Computed values

r2SCAN+rVV10 gives YSc₂In₃Se₆ (space group C2/m, No. 12) a nearest-neighbour bond length d(Sc–Se) of 2.72 Å, a nearest-neighbour bond length d(Y–Se) of 2.83 Å and a nearest-neighbour bond length d(In–Se) of 3.17 Å.